First-principles data

ZrCp(NMe2)3 adsorbed on bare NiSi(010), in the setting Pnma, whose b is the shortest axis, coverage 0.44 per nm², intact by r2SCAN+rVV10 (remark: the thin slab distorts; the surface is metastable, as it has a lower form) → substrate deformation energy E_def,sub 0.56 eV, adsorbate distortion energy 1.22 eV, interaction term of the adsorption energy, with adsorbate and surface in their deformed geometries -4.42 eV, nonlocal vdW term of the adsorption energy -1.12 eV